{"formula": "NH2/NH-terminated β-Si3N4(0001) (6.0 NH2 nm⁻², 6.0 NH nm⁻²)", "case": "band of the free N-H stretch of hydrogen-bonded NH2 bonded to Hf and Si (the lower in wavenumber of 2 such; one mode per cell) at the reacting site after the step N-HfCl(NH2)2* + NH3 → N-Hf(NH2)3* + HCl (earlier: HfCl4 binds at N-H and loses Cl as HCl, then NH3 replaces the grafted group's Cl with NH2, releasing HCl (twice)), 1.5 nm² per periodic cell", "xc": "r2SCAN+rVV10", "remark": "such values missed their lab check in r2SCAN+rVV10; the product may have lower forms; rough for a hydrogen-bonded group", "ν_anh (Morse estimate) [cm^-1]": 3316}
{"formula": "alpha-cristobalite SiO2 (101) surface carrying 4.9 × 10¹⁴ single silanols/cm²", "case": "band of the O-H stretch of weakly hydrogen-bonded OH bonded to Si (the lower in wavenumber of 2 such; 4 modes per cell) at the reacting site before the step O-H* + HfCp2Cl2 → O-Hf(C5H5)2Cl* + HCl, 1.6 nm² per periodic cell", "xc": "r2SCAN+rVV10", "remark": "such values missed their lab check in r2SCAN+rVV10; rough for a hydrogen-bonded group", "ν_anh (Morse estimate) [cm^-1]": 3498}